Formula & Space group & System & Functional & Remark & Result \\
\hline
gas-phase reaction CH3NCNCH3 → CH3NC + CH3N & - & - & ωB97M-V//PBE0-D3(BJ) & not checked against measurements & molar reaction enthalpy at 298 K 318.8 kJ/mol \\
pair of neutral Ga and Ir atoms in vacuum & - & lowest-lying state found, classical elastic scattering, repulsive part of the interaction, Ir initially at rest, vs. Ga lab kinetic energy & scalar-relativistic r2SCAN & not checked against measurements & nuclear stopping cross-section ε$_n$ at an incident energy of 136 eV 241 eV Å²; nuclear stopping cross-section ε$_n$ at an incident energy of 409 eV 468 eV Å²; nuclear stopping cross-section ε$_n$ at an incident energy of 1363 eV 890 eV Å²; nuclear stopping cross-section ε$_n$ at an incident energy of 4088 eV 1510 eV Å² \\
gaseous 1,4-C6H4(NH2)2 & - & name: 1,4-diaminobenzene & ωB97M-V without VV10//ωB97X-D3(BJ) & - & electric dipole moment 0.00 D; isotropic static electronic polarizability 13.7 Å3 \\
Σ31 (7-32)[11-2] symmetric tilt grain boundary in diamond-cubic Si & - & - & r2SCAN meta-GGA & may depend on the cell's size & nearest-neighbour Si–Si distance 2.29 Å \\
Cu$_2$O(100) with 5.6 bridging OH/nm² (model of native copper oxide) & - & reaction Hf(MeCp)2Me(OMe) → Hf(MeCp)2(OMe)* + Me* (Hf(MeCp)2Me(OMe) = methoxo(methyl)bis(methylcyclopentadienyl)hafnium), in-plane cell area 1.43 nm² & HSE06-D3(BJ)//r2SCAN+rVV10 & r2SCAN+rVV10 missed its lab check on barriers & activation barrier from the adsorbed state 1.12 eV; energy of the transition state with respect to the separated reactants -0.21 eV \\
α-Al$_2$O$_3$ & No. 167 & Sb-on-Al substitution, total magnetization (μB): 1 for q = -3, 0 for q = -4, metastable minimum for q = -3 & HSE06 + one-dimensional multiphonon theory & one charge is never the lowest (negative U); an unsure charge correction; the carrier changes its orbital on the way; the repulsion is overstated; depends on where the coupling is taken; such values missed their lab check badly, and real capture can be far faster & electron trapping cross-section at 300 K, direct multiphonon mechanism, trap charge -3 before capture 2.7e-23 cm²; electron trapping cross-section at 450 K, direct multiphonon mechanism, trap charge -3 before capture 2.3e-22 cm²; direct multiphonon electron capture coefficient at 300 K for the defect in charge state -3 5e-16 cm³/s; E$_σ$ for electron capture near 300 K, initial charge state q = -3 0.15 eV \\
a-InGaZnO (In:Ga:Zn = 4:2:3) & - & O atom (neighbours Ga at 1.85 Å (which has 4 O), Ga at 1.85 Å (4 O), In at 2.21 Å (6 O)), undefected host, quenched structure no. 2, broadening width 1 eV, energies corrected to reproduce the experimental peak in ZnO & LAK with a full core hole on r2SCAN geometries & not checked against measurements; a learned potential made the glass & O K-edge absorption intensity at the top of peak 1 of 3 (as a cross section) 1.01 Mb; σ$_{peak}$ (O K-edge, 2nd of 3 peaks) 0.97 Mb; oxygen K-edge X-ray absorption cross section at peak 3 of 3 0.34 Mb \\
Ta_6 cluster on the clean MgO(100) surface & - & most stable of the structures adsorbed flat & r2SCAN+rVV10 & the flat form isn't level & minimum Ta–Ta distance within the cluster 2.31 Å; nearest-neighbour distance to surface O 2.07 Å; total Bader charge of the cluster -0.24 e; total Hirshfeld spin moment of the cluster 0.0 Bohr magnetons; E$_{adh}$, frozen free-cluster reference (positive = bound) 8.12 eV \\